formula & system & method & Hirshfeld charge on the Cr atom [e] & Hirshfeld charge on each lone O on the central Cr [e] & least positive Hirshfeld charge on one isopropoxo ligand [e] & most positive Hirshfeld charge on one isopropoxo ligand [e] & Hirshfeld spin population on the Cr atom & Hirshfeld spin population on each lone O on the central Cr \\
\hline
gaseous CrO2(OiPr)2⁻ & doublet, anion of: diisopropoxodioxochromium & ωB97X-D3(BJ) & 0.66 & -0.46 & -0.39 & -0.35 & 0.97 & -0.03 \\